Simulation summary

DFT (PBEsol) run on half-Heusler HfPtGe, +2.4% strain applied along the [001] axis finished: longitudinal speed of sound in a polycrystal = 4.367 km/s, transverse speed of sound in a polycrystal = 2.241 km/s, elastic Debye temperature = 279.3 K
DFT (PBEsol) run on Ti₂AlC MAX phase [P6₃/mmc], at 10 GPa finished: resistivity at 300 K = 9.7 μΩ cm [measured: Ti2AlC (P63/mmc) at ambient pressure: resistivity = 22.7 μΩ cm (ceramic)]
r2SCAN meta-GGA run on TaNb [Pm-3m] finished: volume = 18.0 Å³ per atom
MACE-MPA-0 (machine-learned potential) run on MoCu [P4/mmm] finished: volume = 13.9 Å³ per atom